Formula & Symmetry & System & Theory & Volume [Å³ per atom] \\
\hline
tetragonal AlFe$_{5}$Ga$_{2}$ & I4/mmm & - & DFT-r2SCAN & 12.6 \\
hexagonal Al$_{2}$Hf & P6$_{3}$/mmc & no spin & DFT-r2SCAN & 17.0 \\